First-principles data

We ran r²SCAN on the Sr-Zn-In compound Sr3ZnIn (space group Cmcm) and found that its permittivity at 633 nm (ε1) is -7.9 and its permittivity at 633 nm (ε2) is 9.0. We ran r2SCAN+U on BaAg2NiF6 (barium silver nickel fluoride) (space group P2_1/c) and found that its bulk over shear modulus is 5.62, its longitudinal sound speed is 3.78 km/s, its transverse sound speed is 1.43 km/s, its mean sound speed is 1.63 km/s, its Debye temperature is 195 K and its minimum lattice thermal conductivity is 0.60 W/(m K). We ran r²SCAN on the Ca-Co-Ga compound CaCoGa5 (space group P4/mmm) and found that its elastic constant (C11) is 163 GPa, its elastic constant (C12) is 29.5 GPa, its elastic constant (C13) is 43.7 GPa, its elastic constant (C33) is 140 GPa, its elastic constant (C44) is 56.0 GPa and its elastic constant (C66) is 46.2 GPa. We ran r²SCAN on the Hf-Au-Zn compound HfAu2Zn (space group P4/mmm) and found that its absorption of a small sphere in water (400 to 700 nm) is 23 μm²/μm³ and its absorption of a small sphere in water (700 to 1350 nm) is 3.9 μm²/μm³. When the Mn-Al compound MnAl5 (space group P-62m) is calculated with r²SCAN, the mean spins with what they induce (Mn) is 2.08 μB. We ran r2SCAN+rVV10 on B1 F6 In1 Sr1 (space group P1) and found that its electron mass within layers is 0.81 m_e, its electron density of states mass is 1.4 m_e, its effective density of conduction states at 300 K is 4.3e+19 per cm³, its distance to the next conduction band is 1.71 eV, its hole mass is 4.1 m_e and its hole mass within layers is 2.8 m_e. When Rb2BiScTe4 (rubidium bismuth scandium telluride) (space group P2/m) is calculated with r2SCAN+rVV10, the nearest neighbours (Sc–Te) is 2.97 Å, the nearest neighbours (Bi–Te) is 3.12 Å and the nearest neighbours (Rb–Te) is 3.56 Å. When ordered InI0.75Cl0.25 (space group Cmmm) is calculated with r2SCAN+rVV10 shifted to the HSE06 gap, the refractive index at 589 nm (along a) is 3.08, the refractive index at 589 nm (along b) is 3.07 and the refractive index at 589 nm (along c) is 3.11. When the W-Rh-Ir-Pt compound WRh4Ir2Pt2 (space group C2/m) is calculated with r²SCAN, the states at Fermi level with spin-orbit coupling is 0.84 per eV per atom and the cohesive energy with spin-orbit coupling is 5.92 eV/atom. When LiTlHgS2 (lithium thallium mercury sulfide) (space group C2/m) is calculated with HSE, the calculated band gap is 1.72 eV. We ran r²SCAN on the Sc-Pd-In compound ScPd9In2 (space group P4/mmm) and found that its states at the Fermi level is 0.69 per eV per atom. We ran r²SCAN on the Cu-Ag-Zn-Al compound CuAgZnAl (space group P4mm) and found that its electrons per atom (filled shells, Al 3p) is 2.8 and its band centre from the Fermi level (filled shells, Al 3p) is -4.43 eV.